First-principles data

With DFT-r2SCAN, we obtain for Mo at the (20-21)[1-210] symmetric tilt grain boundary of hcp Ru (1 solute atom per 0.72 nm²) (remark: not checked against measurements; the host has moments that may be an artifact) a free-surface segregation energy from a substitutional site in bulk Ru (negative if bound) (solute left where the cleavage finds it) of -0.07 eV.